DFT results

CuZnGaS3 (space group I212121) by r2SCAN => O2 uptake by weight in the first reaction step 4.1 %